DFT results

* CrO [No. 13]: r²SCAN+U calculated band gap 0.13 eV
* WCoB2 [Pnma]: r²SCAN calculated band gap 0.00 eV
* FeSbTe [No. 14], spin polarization neglected: r²SCAN calculated band gap 0.45 eV
* CsAg$_{3}$S$_{2}$ [No. 164]: G0W0 with spin-orbit coupling calculated band gap 3.16 eV
* KHf$_{2}$S$_{4}$ [No. 10], spin polarization neglected: GGA-PBE calculated band gap 0.00 eV
* NaCuSe [P4/nmm]: HSE calculated band gap 1.27 eV
* Li$_{4}$MgN$_{2}$ [No. 160]: r²SCAN calculated band gap 2.69 eV
* Ba$_{5}$La$_{3}$As$_{6}$ [No. 1], spin polarization neglected: r²SCAN calculated band gap 0.00 eV